r2SCAN+rVV10 gives GaMe3 adsorbed on Si(100)-(2×1), with one F on each dimer atom (adsorbed without dissociation, 0.85/nm²) (remark: at best metastable, as a reacted form is lower in r2SCAN+rVV10) a shortest bond from adsorbate Ga to surface F of 2.38 Å.